First-principles data

RbPt(SO$_{4}$)$_{2}$ (P-1, no. 2), at 600 K by r²SCAN -> cubic anharmonic force as a percentage of the harmonic force at classical thermal displacements 20, 4ph percentage of the scattering rate of heat-carrying modes 29, coherence contribution to lattice thermal conductivity in percent 38